Na3OBr (space group Pm-3m) was studied in evGW0 from r2SCAN, where its lowest direct quasiparticle bandgap at the evGW₀ level equals 4.77 eV.